| Crystal | Symmetry | Functional | Result |
|---|---|---|---|
| MnSO$_{3}$·3H$_{2}$O | #19 | r2SCAN+U+rVV10 | elastic constant C$_{11}$ 104 GPa; elastic constant C$_{12}$ 25.7 GPa; elastic constant C$_{13}$ 34.8 GPa; elastic constant C$_{22}$ 73.3 GPa; elastic constant C$_{23}$ 33.5 GPa; elastic constant C$_{33}$ 70.7 GPa |
| FeTaSe$_{4}$ (iron tantalum selenide) | #31 | r2SCAN+rVV10 | total DOS at the Fermi energy calculated with SOC 0.17 per eV per atom |
| NbCoGa$_{2}$ intermetallic | #123 | r2SCAN | V/N 14 Å³ per atom |
| Cs$_{3}$HgCl$_{5}$ (cesium mercury chloride) | #140 | r2SCAN+rVV10 | Cs 5p orbital occupancy per atom 6.0; barycentre of the filled part of the Cs 5p band referenced to the valence band edge E$_{v}$ -6.41 eV; Hg 5d orbital occupancy per atom 10; barycentre of the filled part of the Hg 5d band referenced to the valence band edge E$_{v}$ -5.58 eV; Cl 3p orbital occupancy per atom 5.7; barycentre of the filled part of the Cl 3p band referenced to the valence band edge E$_{v}$ -1.31 eV |